{"formula": "MgCdZnO3", "sg": "Cm", "case": "-3% biaxial strain in the (001) plane", "xc": "DFT (PBE)", "E_strained − E_unstrained [meV per atom]": 11.30, "avg. in-plane stress (+ = tension) [GPa]": -4.397}
{"formula": "Re2MoO9", "sg": "P4/mmm", "case": "biaxially strained by +1.5% in the (110) plane", "xc": "PET-OMat-S (machine-learned potential)", "E_strained − E_unstrained [meV per atom]": 7.729, "avg. in-plane stress (+ = tension) [GPa]": 5.746}